Calculated properties

Crystal  Space group  Case  Method  Remark  Formation energy relative to that of interstitial O next to a vacancy of Al, vacancy on the 2e Al site whose nearest neighbor is Au at 2.59 Å [eV]
AuAl  P21/m  O at a vacancy of Au near Au on Al's site, replacing one 2e Al atom whose nearest neighbor is Au at 2.59 Å, cell with β = 92°  r²SCAN  not checked against measurements  -1.17